| Compound | System | Method | Remark | Local p-channel spin population (PAW-sphere projection) [electrons] |
|---|---|---|---|---|
| m-HfO2 | Al_Hf-Nb_Hf pair, charge +1, spin 1/2, about C1 symmetry, nucleus: O with 3 Hf at 2.03 to 2.16 Å, 2.76 Å from the atom with the most spin | HSE | a lower, rearranged state exists | 0.037 |